Calculated properties

According to HSE06 with spin-orbit coupling where it matters, at 300 K, Zn4Sb2O9 [P-3c1] (carriers: electrons) has a density-of-states mass of the electrons in HSE06 of 0.26 mₑ.
At the HSE06 with spin-orbit coupling where it matters, at 300 K level, ZnGa₄SnSi₃O₁₅ [P2₁/m, monoclinic] (carriers: electrons) shows a density-of-states mass of the electrons in HSE06 of 0.45 mₑ.
At the HSE06 with spin-orbit coupling where it matters, at 300 K level, ordered Cd₀.₂₅Zn₀.₇₅O [P3m1, trigonal] shows a density-of-states mass of the electrons in HSE06 of 0.24 mₑ.
According to HSE06 with spin-orbit coupling where it matters, at 300 K, monoclinic indium orthotantalate has a density-of-states mass of the electrons in HSE06 of 1.82 mₑ.
According to HSE06 with spin-orbit coupling where it matters, at 300 K, SnO(SO₄) [C2/c, monoclinic] has a density-of-states mass of the electrons in HSE06 of 0.61 mₑ.
According to HSE06 with spin-orbit coupling where it matters, at 300 K, Al₂Ge₂O₇ [Fdd2, orthorhombic] has a density-of-states mass of the electrons in HSE06 of 0.39 mₑ.
According to HSE06 with spin-orbit coupling where it matters, at 300 K, ordered Ga₀.₅Al₁.₅O₃ [P1̄, triclinic] (carriers: electrons) has a density-of-states mass of the electrons in HSE06 of 0.37 mₑ.
According to HSE06 with spin-orbit coupling where it matters, at 300 K, gallium orthotantalate (GaTaO₄) [I4₁md, tetragonal] has a density-of-states mass of the electrons in HSE06 of 1.08 mₑ.
According to HSE06 with spin-orbit coupling where it matters, at 300 K, zinc(II) sulfate (ZnSO₄) [Pna2₁, orthorhombic] has a density-of-states mass of the electrons in HSE06 of 0.48 mₑ.
At the HSE06 with spin-orbit coupling where it matters, at 300 K level, Ga₂Si₃O₉ [P1̄, triclinic] (carriers: electrons) shows a density-of-states mass of the electrons in HSE06 of 0.39 mₑ.
At the HSE06 with spin-orbit coupling where it matters, at 300 K level, CaScAl₃O₇ [P2₁, monoclinic] shows a density-of-states mass of the electrons in HSE06 of 0.50 mₑ.
According to HSE06 with spin-orbit coupling where it matters, at 300 K, Be2GaPN4 [Pmn21] has a density-of-states mass of the electrons in HSE06 of 0.43 mₑ.
At the HSE06 with spin-orbit coupling where it matters, at 300 K level, α-tellurium(IV) oxide shows a density-of-states mass of the electrons in HSE06 of 3.51 mₑ.
At the HSE06 with spin-orbit coupling where it matters, at 300 K level, ZrMo2O8 [Pmn21] shows a density-of-states mass of the electrons in HSE06 of 0.99 mₑ.
According to HSE06 with spin-orbit coupling where it matters, at 300 K, CdZnBe₂O₄ [Pc, monoclinic] (carriers: electrons) has a density-of-states mass of the electrons in HSE06 of 0.37 mₑ.
According to HSE06 with spin-orbit coupling where it matters, at 300 K, barium metasilicate (BaSiO₃) [P2₁2₁2₁, orthorhombic] has a density-of-states mass of the electrons in HSE06 of 0.43 mₑ.
According to HSE06 with spin-orbit coupling where it matters, at 300 K, BeGaAl2GeN5 [Cmc21] has a density-of-states mass of the electrons in HSE06 of 0.31 mₑ.
At the HSE06 with spin-orbit coupling where it matters, at 300 K level, ordered Mg₀.₇₅Zn₀.₂₅O [P6₃/mmc, hexagonal] shows a density-of-states mass of the electrons in HSE06 of 0.34 mₑ.
According to HSE06 with spin-orbit coupling where it matters, at 300 K, CaNdAlO4 [Pnma] (remark: without spin-orbit coupling) has a density-of-states mass of the electrons in HSE06 of 0.52 mₑ.
According to HSE06 with spin-orbit coupling where it matters, at 300 K, pseudowollastonite-type BaGeO3 [C2/c] (carriers: electrons) has a density-of-states mass of the electrons in HSE06 of 0.45 mₑ.
According to HSE06 with spin-orbit coupling where it matters, at 300 K, cadmium metaarsenate (CdAs₂O₆) [P3̄1m, trigonal] has a density-of-states mass of the electrons in HSE06 of 0.30 mₑ.
According to HSE06 with spin-orbit coupling where it matters, at 300 K, gallium(III) arsenate (GaAsO₄) [I4̄, tetragonal] has a density-of-states mass of the electrons in HSE06 of 0.50 mₑ.
According to HSE06 with spin-orbit coupling where it matters, at 300 K, beryllium silicon nitride (BeSiN₂) [Pmc2₁, orthorhombic] has a density-of-states mass of the electrons in HSE06 of 0.74 mₑ.
According to HSE06 with spin-orbit coupling where it matters, at 300 K, ordered In₁.₅Ga₀.₅O₃ [Ia3̄, cubic] has a density-of-states mass of the electrons in HSE06 of 0.23 mₑ.
At the HSE06 with spin-orbit coupling where it matters, at 300 K level, Ba2(SO4)2·H2O [P31] (carriers: electrons) shows a density-of-states mass of the electrons in HSE06 of 0.57 mₑ.
According to HSE06 with spin-orbit coupling where it matters, at 300 K, lead metastannate (PbSnO₃) [R3̄, rhombohedral] has a density-of-states mass of the electrons in HSE06 of 6.40 mₑ.